formula  symmetry  case  functional  result
SeTi (1 1 0)  No. 62  4.5 Å film  r2SCAN meta-GGA  work function φ 4.03 eV
Fe2Te  No. 164  two-dimensional crystal, 2 layers  HSE06+D3(BJ)  magnetic moment 1.98 μB/atom
Al5P4Sb  No. 44  -  MACE-MPA-0 (machine-learned potential)  compression modulus 86 GPa
Al3CoTi4  No. 8  Pt at the Co position (Pt(Co)), 1 in 5  DFT (PBEsol)  energy of substitution -1.32 eV
MnMoP2  P63/mmc  -  PBEsol+DMFT  largest paramagnetic-state d-shell local moment at long times 1.265 μ_B; maximum instantaneous local moment of a d shell 2.219 μ_B
orthorhombic BeN2Si (0 1 0)  No. 33  8.6 Å film  DFT (PBEsol)  IP 6.38 eV
GaIn3Se3Te  No. 8  -  r²SCAN+D3(BJ)  harmonic average of the effective mass of holes over crystal directions 0.127 m_0
Cr2MgO4  No. 141  Ni at the Cr position (Ni(Cr)), 1 in 8  DFT (PBEsol)  unit-cell parameter a 5.910 Å; unit-cell parameter c 8.131 Å; average distance from the dopant site to its 6 nearest neighbors 2.021 Å; relative change in volume per atom -0.312 %